First-principles data

* NH3F (R-3m): the Bethe-Salpeter equation for an X-ray absorption spectrum (on r2SCAN's bands) cross-section at the first peak of the N K edge by the Bethe-Salpeter equation 5.553 Mb
* HCN (Imm2): the Bethe-Salpeter equation for an X-ray absorption spectrum (on r2SCAN's bands) cross-section at the first peak of the N K edge by the Bethe-Salpeter equation 10.502 Mb
* (H3O)NO3 (R3): the Bethe-Salpeter equation for an X-ray absorption spectrum (on r2SCAN's bands) cross-section at the first peak of the N K edge by the Bethe-Salpeter equation 7.352 Mb